Calculated properties

| formula | symmetry | system | method | remark | result | experimental value |
|---|---|---|---|---|---|---|
| YGaAl2N4 | Pm | neutral nitrogen vacancy (V_{N}) (next to 3 Al), 32-atom supercell, referenced to the pure elements | r²SCAN | - | ΔE_f 4.82 eV | - |
| Mg2FeTaO6 | R3 | neutral tantalum vacancy (V_{Ta}), 40-atom supercell, referenced to the pure elements | r²SCAN | not the ground state; doubtful | ΔE_f 13.52 eV | - |
| LaHfNbN3 | P21/m | neutral niobium vacancy (V_{Nb}), 24-atom supercell, referenced to the pure elements | MACE-MPA-0 (machine-learned potential) | - | ΔE_f 2.78 eV | - |
| CaSn4Se6 | - | film with its surfaces parallel to the (100) planes, ~9 Å thick, indexed on the ordered crystal's axes, outermost Se replaced by S | r²SCAN | - | work function 4.87 eV | - |
| Au2Cu13 | P-1 | cadmium incorporated on the gold sublattice (Cd_{Au}), sublattice concentration 1/4 | r2SCAN+SOC | - | density of electronic states g(E) within roughly 0.4 eV on either side of the Fermi level 0.287 states/eV per atom | - |
| ScTiN | Pnma | - | PET-OMat-S (machine-learned potential) | - | frequency of the lowest Γ-point optical mode (negative values denote imaginary frequencies) -75.27 cm^-1 | - |
| Ti2NbRu3 | - | film with its surfaces parallel to the (110) planes, ≈9-Å-thick layer, film plane {110} in the underlying cubic frame, outermost Ru exchanged for Co | r²SCAN | - | work function 4.18 eV | - |
| ZrNb2Mo2 | Cmcm | (001) face, thickness t = 9.3 Å | HSE | - | density of electronic states g(E) within roughly 0.2 eV on either side of the Fermi level 0.923 states/eV per atom | - |
| ordered K0.2Na0.8I | I4/mmm | - | r²SCAN | - | hole effective mass (harmonic mean over directions) 1.065 m_0 | - |
| La3Ni2Si3 | Cmcm | - | GGA-PBEsol | - | density of electronic states g(E) within roughly 0.4 eV on either side of the Fermi level 0.728 states/eV per atom; G_H 36.36 GPa; VRH-averaged elastic modulus E 95.14 GPa; polycrystalline Poisson's ratio ν (Hill average) 0.308; polycrystalline longitudinal elastic wave velocity v_l 4.641 km/s; polycrystalline shear wave velocity 2.442 km/s | - |
| ordered Cd0.5Hg0.5S0.25Te0.75 | Cm | (010) face, thickness t = 11.2 Å | r²SCAN | - | ionization potential (IP) 5.43 eV | - |
| Li2FeBr4 | Cmmm | - | HISS | - | calculated widest gap in the density of states around E_F 4.775 eV; calculated energy of the lowest unoccupied state relative to the highest occupied state 4.775 eV; largest local magnetic moment (spin contribution) 3.733 μB | - |
| ScAlTa2O8 | Cmmm | - | HSE | - | calculated direct band gap 4.006 eV | - |
| HgTeCl | P-1 | 2D slab, 4-layer slab | r2SCAN+D3(BJ) | - | CBM effective mass 0.20 m_0 | - |
| Co3PtNi2 | I41/amd | (001) surface, 21.0 Å film | PBEsol+DMFT | - | maximum PM-phase persistent d-shell moment 1.752 μB; highest instantaneous on-site magnetic moment of the d electrons 1.924 μB | - |
| MnCr2GeSe6 | R3 | neutral Cr vacancy (site 2 of 2), 30-atom cell | r2SCAN+rVV10 | - | density of electronic states g(E) within roughly 0.4 eV on either side of the Fermi level 0.373 states/eV per atom; spin polarisation near the Fermi level 45.51 %; total spin moment m_s of the cell 25.64 μB; largest local magnetic moment (spin contribution) 4.034 μB | - |
| Hf5RhSb2 | I4/mcm | - | PET-MAD-S 1.6 (machine-learned potential) | without LO-TO splitting | highest phonon wavenumber at q = 0 (without LO–TO splitting) 229 cm^-1 | - |
| AuAg12Sn6 | R-3 | neutral Ag interstitial, 38-atom cell, from the pure elements | SevenNet-l3i5 (machine-learned potential) | - | ΔE_f -0.14 eV | - |
| L12 YTl3 | - | (111) face, thickness t = 5.4 Å | GGA-PBEsol | - | surface formation energy 0.72 J/m² | - |
| YRh4Ge2 | P42/mnm | copper incorporated on the rhodium sublattice (Cu_{Rh}), sublattice concentration 1/16 | HSE12 | - | density of electronic states g(E) within roughly 0.4 eV on either side of the Fermi level 0.401 states/eV per atom | - |
| B4 ZnO | - | - | N12 | - | calculated widest gap in the density of states around E_F 1.340 eV; calculated energy of the lowest unoccupied state relative to the highest occupied state 1.340 eV | band gap 3.2 eV (300 K) |
| PtBiSe | Pmn21 | - | BEEF-vdW | doubtful: the average over energy may be far from the value at the Fermi level itself, and can even change the other way | density of electronic states g(E) within roughly 0.4 eV on either side of the Fermi level 0.468 states/eV per atom | - |
| BiSb2GaSe6 | Cm | - | LDA | - | calculated direct band gap 0.541 eV | - |
| RuIr3 | I4/mmm | cobalt incorporated on the ruthenium sublattice (Co_{Ru}), sublattice concentration 1/8 | SevenNet-l3i5 (machine-learned potential) | - | energy of substitution 0.03 eV | - |
| Ag5Cu4 | P-3m1 | (10-11) face, thickness t = 9.5 Å | HSE | - | density of electronic states g(E) within roughly 0.2 eV on either side of the Fermi level 0.241 states/eV per atom | - |
| Hf2N2O | P21/m | (010) surface, 3.4 Å film | LDA | - | electron affinity 3.15 eV | - |
| Au2AgIn | I-4m2 | (100) face, thickness t = 6.1 Å | HSEsol+SOC | - | calculated electronic band gap 0.00 eV | - |
| BaMg2Au | - | film with its surfaces parallel to the (001) planes, ~13 Å thick, indexed on the ordered crystal's axes, outermost Mg replaced by Cd | HSEsol | - | calculated electronic band gap 0.00 eV | - |
| Ba3Hf3As5P | Cm | - | PET-OMat-S (machine-learned potential) | - | G_H 38.63 GPa; VRH-averaged elastic modulus E 96.99 GPa; Γ-point frequency of the computational cell's topmost phonon branch 253.0 cm^-1; ΔE_mix vs. R-3m BaHfAs2 and R-3m BaHfP2 1.095 meV atom⁻¹; polycrystalline Poisson's ratio ν (Hill average) 0.255; polycrystalline longitudinal elastic wave velocity v_l 4.086 km/s | - |
| KLaTi2O6 | P4/mmm | nitrogen incorporated on the oxygen sublattice (N_{O}) (site 3 of 3), 16.7% N-doped | GGA-PBEsol | - | total spin moment m_s of the cell 1 μB; largest local magnetic moment (spin contribution) 0.480 μB | - |
| PtTeCl2 | P21/m | - | B3LYP | - | calculated widest gap in the density of states around E_F 2.525 eV; calculated energy of the lowest unoccupied state relative to the highest occupied state 2.525 eV | - |
| LuHCl | - | C substituting for H in a sheet, 1 in 8 | HSE | - | calculated widest gap in the density of states around E_F 1.196 eV; total spin moment m_s of the cell 1 μB; largest local magnetic moment (spin contribution) 0.142 μB | - |